DFT results

DFT-HSE06 run on Y2VAsO8 [I-4] finished: ΔHf = -2.85 eV atom⁻¹
DFT (LDA) run on intermetallic Zr₂Co₂Sn [Cmmm] finished: ΔHf = -0.50 eV atom⁻¹
MACE-MPA-0 (machine-learned potential) run on RhGa4Al [I4/mcm] finished: ΔHf = -0.38 eV atom⁻¹
DFT (LDA) run on Ga2Te2S3 [C2/m] finished: ΔHf = -0.38 eV atom⁻¹
DFT-PBEsol run on gallium aluminum telluride (Ga₂AlTe₄) [I4̄2m] finished: ΔHf = -0.25 eV atom⁻¹
OFR2 run on MgMnAu2 [P4/mmm] (remark: doubtful: it includes the strain energy of another functional's geometry) finished: ΔHf = -0.33 eV atom⁻¹
MACE-MPA-0 (machine-learned potential) run on tantalum nickel germanide (TaNiGe) [Pnma] finished: ΔHf = -0.44 eV atom⁻¹
SevenNet-l3i5 (machine-learned potential) run on Ta10BiSb [C2/m] (remark: doubtful: it relaxed to a cell whose proportions differ from the given one's by over 8%) finished: ΔHf = 0.12 eV atom⁻¹
DFT-PBEsol run on GaAlTe3 [Cc] finished: ΔHf = -0.33 eV atom⁻¹
DFT-PBEsol run on PuRb₂O₂Br₄ [C2/m] finished: ΔHf = -1.99 eV atom⁻¹
r2SCAN+D3(BJ) run on ordered AtBr₀.₅Cl₂.₅ [Cm] (remark: doubtful: it relaxed to a cell whose proportions differ from the given one's by over 8%) finished: ΔHf = -0.54 eV atom⁻¹
DFT (LDA) run on intermetallic Ni₄Al [Imma] (remark: doubtful: it includes the strain energy of another functional's geometry) finished: ΔHf = -0.31 eV atom⁻¹